First-principles data

PBE+U gives F$_{4}$Na$_{2}$Ni in No. 55 a magnetization M of 0.29 Bohr magnetons per atom.
GGA-PBEsol gives Al$_{6}$Cu$_{2}$Mn$_{3}$Ni in No. 10 (at 3 GPa) a magnetization M of 0.51 Bohr magnetons per atom.